First-principles data

Ru3Co2Rh3 [Pmm2, No. 25] | BEEF-vdW (remark: doubtful: it includes the strain energy of another functional's geometry) | mixing enthalpy with respect to Pmm2 Ru3Rh5 and Pmm2 Ru3Co5: 23.95 meV per atom
Ru3Co3Rh2 [Pmm2] | BEEF-vdW (remark: doubtful: it includes the strain energy of another functional's geometry) | mixing enthalpy with respect to Pmm2 Ru3Rh5 and Pmm2 Ru3Co5: 7.895 meV per atom